{"formula": "periclase (MgO)", "experimental value": "band gap 7.8 eV (rock-salt, approximate)", "xc": "G0W0 with the Bethe-Salpeter equation (from r²SCAN)", "calculated Eg^opt (G0W0+BSE) [eV]": 7.65, "energy of the lowest-lying direct excitonic state at the G₀W₀+BSE level [eV]": 7.65, "calculated binding energy of the exciton associated with the optical gap [eV]": 0.46}
{"formula": "tetragonal ordered K₀.₅Na₀.₅S₂", "sg": "I4̄2d", "xc": "G0W0 with the Bethe-Salpeter equation (from r²SCAN)", "remark": "estimated for the indirect exciton, with the direct one at 2.85 eV", "calculated Eg^opt (G0W0+BSE) [eV]": 2.77}
{"formula": "tetragonal AlF₄", "sg": "I4₁/amd", "xc": "G0W0 with the Bethe-Salpeter equation (from r²SCAN)", "calculated Eg^opt (G0W0+BSE) [eV]": 3.64, "energy of the lowest-lying direct excitonic state at the G₀W₀+BSE level [eV]": 3.66, "calculated binding energy of the exciton associated with the optical gap [eV]": 7.63}
{"formula": "trigonal Na₂Sr₇O₈", "sg": "P3̄m1", "xc": "G0W0 with the Bethe-Salpeter equation (from r²SCAN)", "calculated Eg^opt (G0W0+BSE) [eV]": 5.09, "energy of the lowest-lying direct excitonic state at the G₀W₀+BSE level [eV]": 5.09, "calculated binding energy of the exciton associated with the optical gap [eV]": 0.62}